formula; symmetry; system; method; remark; energy of formation [eV per atom]
trigonal TaMoSi2C4; P3m1, trigonal; ordered P3m1 structure with 10% unlike-atom pairs; OFR2; doubtful: it includes the strain energy of another functional's geometry; 0.06